Simulation summary

* B11 TiAu (P4/nmm), Ge substituting for Ti, 1 in 16: HISS density of states within about 0.4 eV of the Fermi level 0.348 states/eV per atom
* orthorhombic HfPd6Zn5 (Cmmm): HSE12 density of states within about 0.4 eV of the Fermi level 0.224 states/eV per atom